DFT results

Formula & System & Method & Remark & Removal energy (at the easiest site found, with any ligands taken from the surface) [eV] \\
\hline
rearranged form of fluorinated monoclinic ZrO2(-111), with F, after replacing 3.0 O per nm² by 2 F each & removal of one surface atom as ZrF4(g), 1.33 nm² cell & rev-vdW-DF2//r2SCAN+rVV10 & not checked against measurements; a rebuilt layer, which a real surface needn't reach; an upper bound & 2.07 \\
niobium (110) surface, bare before adsorption, with 9.8 × 10¹⁴ F atoms/cm² adsorbed & removal of one surface atom as NbF3(g), surface unit cell of 0.92 nm² & r2SCAN+rVV10 & not checked against measurements; an upper bound & 8.04 \\
Cl-substituted GaN(0001) (8.6 OH replaced per nm², top Ga initially 75% OH-capped and 25% H$_{2}$O-capped) & removal of one surface atom as GaCl3(g), surface unit cell of 1.05 nm² & r2SCAN+rVV10 & not checked against measurements; a rebuilt layer, which a real surface needn't reach; an upper bound; the polar slab has an unscreened field; the starting surface has a lower form & 4.04 \\
initially bare W(110), after adsorbing 4.7 Br per nm² & removal of one surface atom as W(g), 0.85 nm² cell & r2SCAN+rVV10 & not checked against measurements; an upper bound & 9.64 \\
structurally rearranged NH$_{2}$- and NH-functionalized amorphous Si$_{3}$N$_{4}$ that has adsorbed 6.9 HF molecules per square nanometer & removal of one surface atom as NH3(g), surface unit cell of 1.16 nm² & HSE06//r2SCAN+rVV10 & not checked against measurements; a rebuilt layer, which a real surface needn't reach; an upper bound; one patch of a glass that a learned potential made; the starting surface has a lower form & 0.33 \\
initially bare Si0.5Ge0.5(100), with buckled dimers (p(2×2)), after adsorbing 8.2 Br per nm² & removal of one surface atom as SiBr4(g), 1.23 nm² cell & HSE06//r2SCAN+rVV10 & not checked against measurements; a rebuilt layer, which a real surface needn't reach; an upper bound; one random arrangement of the alloy & 2.03 \\
Ge(111), each top Ge atom capped by one H, after adsorption of 9.6 H nm⁻² & removal of one surface atom as GeH3(g), surface unit cell of 1.25 nm² & rev-vdW-DF2//r2SCAN+rVV10 & not checked against measurements; a rebuilt layer, which a real surface needn't reach; an upper bound & 2.72 \\
molybdenum (211) surface, bare before adsorption, with 8.3 × 10¹⁴ N atoms/cm² adsorbed & removal of one surface atom as Mo(g), surface unit cell of 0.97 nm² & rev-vdW-DF2//r2SCAN+rVV10 & not checked against measurements; a rebuilt layer, which a real surface needn't reach; an upper bound; r2SCAN+rVV10's magnetism here may be an artefact & 7.30 \\
Cl-adsorbed In$_{0.5}$Ga$_{0.5}$As(110) (θ = 16.5 Cl/nm², initially adsorbate-free surface) & removal of one surface atom as InCl3(g), surface unit cell of 1.46 nm² & r2SCAN+rVV10 & not checked against measurements; a rebuilt layer, which a real surface needn't reach; an upper bound; the alloy is an ordered stand-in & 1.83 \\
initially bare tetragonal SrTiO3(001), TiO2-ended, after adsorbing 14.9 HCl per nm² & removal of one surface atom as SrCl2(g), 1.21 nm² cell & r2SCAN+rVV10 & not checked against measurements; a rebuilt layer, which a real surface needn't reach; an upper bound & 4.61 \\
4H-SiC(000$\bar{1}$)–H (one H per topmost C) after F substitution at 12.2 sites per nm² & removal of one surface atom as SiF4(g), surface unit cell of 0.98 nm² & RPBE//r2SCAN+rVV10 & not checked against measurements; a rebuilt layer, which a real surface needn't reach; an upper bound; its electronic state is in doubt; on the hexagonally stacked one of this polytype's two terraces & 7.10 \\
OH-terminated a-HfO$_{2}$ (6.7 OH/nm² before exposure) after taking up 6.7 HCl/nm² & removal of one surface atom as HfCl4(g), surface unit cell of 1.20 nm² & RPBE//r2SCAN+rVV10 & not checked against measurements; a rebuilt layer, which a real surface needn't reach; an upper bound; one patch of a glass that a learned potential made & 0.92 \\
rearranged form of fluorinated hexagonal La$_{2}$O$_{3}$(0001), with F, after adsorbing 5.0 HF per nm² & removal of one surface atom as H2O(g), surface unit cell of 1.20 nm² & rev-vdW-DF2//r2SCAN+rVV10 & not checked against measurements; a rebuilt layer, which a real surface needn't reach; an upper bound & 1.34 \\
F-adsorbed GaAs(110) (θ = 22.2 F/nm², initially adsorbate-free surface) & removal of one surface atom as GaF3(g), surface unit cell of 1.35 nm² & rev-vdW-DF2//r2SCAN+rVV10 & not checked against measurements; a rebuilt layer, which a real surface needn't reach; an upper bound & 2.52 \\
surface obtained by adsorbing 6.0 HCl per nm² on bare a-InGaZnO$_{4}$ & removal of one surface atom as InCl3(g), surface unit cell of 1.16 nm² & rev-vdW-DF2//r2SCAN+rVV10 & not checked against measurements; a rebuilt layer, which a real surface needn't reach; an upper bound; one patch of a glass that a learned potential made & 3.95 \\
ruthenium (10$\bar{1}$0) surface, bare before adsorption, with 17.4 × 10¹⁴ S atoms/cm² adsorbed & removal of one surface atom as Ru(g), surface unit cell of 0.92 nm² & rev-vdW-DF2//r2SCAN+rVV10 & not checked against measurements; a rebuilt layer, which a real surface needn't reach; an upper bound; r2SCAN+rVV10's magnetism here may be an artefact & 7.41 \\
iridium (100) surface, bare before adsorption, with 13.6 × 10¹⁴ Br atoms/cm² adsorbed & removal of one surface atom as IrBr(g), surface unit cell of 1.18 nm² & RPBE//r2SCAN+rVV10 & not checked against measurements; a rebuilt layer, which a real surface needn't reach; an upper bound & 4.48 \\
silver (100) surface, bare before adsorption, with 0.8 × 10¹⁴ O atoms/cm² adsorbed & removal of one surface atom as Ag(g), surface unit cell of 1.33 nm² & RPBE//r2SCAN+rVV10 & not checked against measurements; an upper bound & 2.36 \\
HCl-treated bixbyite In$_{2}$O$_{3}$(111) (bare before treatment, 10.1 HCl/nm² adsorbed) & removal of one surface atom as InCl3(g), surface unit cell of 1.78 nm² & RPBE//r2SCAN+rVV10 & not checked against measurements; a rebuilt layer, which a real surface needn't reach; an upper bound & 0.20 \\
initially bare anatase TiO2(001), after adsorbing 10.9 HF per nm² & removal of one surface atom as TiF4(g), 1.28 nm² cell & rev-vdW-DF2//r2SCAN+rVV10 & not checked against measurements; a rebuilt layer, which a real surface needn't reach; an upper bound; the starting surface has a lower form & 2.49 \\
AlN (0001) slab carrying 0.75 F per top Al plus 4.0 adsorbed HF per nm² & removal of one surface atom as NH3(g), surface unit cell of 1.00 nm² & HSE06//r2SCAN+rVV10 & not checked against measurements; a rebuilt layer, which a real surface needn't reach; an upper bound; the polar slab has an unscreened field & 2.47 \\
initially bare cubic TaN(100), after adsorbing 15.6 F per nm² & removal of one surface atom as TaF5(g), 0.77 nm² cell & RPBE//r2SCAN+rVV10 & not checked against measurements; a rebuilt layer, which a real surface needn't reach; an upper bound; r2SCAN+rVV10's magnetism here may be an artefact; the slab may be too thin; the starting surface has a lower form & 3.89 \\
fluorinated (111) surface of bixbyite Y$_{2}$O$_{3}$ with 3.1 bridging F atoms per nm², following adsorption of 4.1 HF per nm² & removal of one surface atom as H2O(g), surface unit cell of 1.94 nm² & HSE06//r2SCAN+rVV10 & not checked against measurements; a rebuilt layer, which a real surface needn't reach; an upper bound & 1.29 \\
S-adsorbed ZrN(100) (θ = 1.2 S/nm², initially adsorbate-free surface) & removal of one surface atom as Zr(g), surface unit cell of 0.84 nm² & r2SCAN+rVV10 & not checked against measurements; an upper bound & 9.12 \\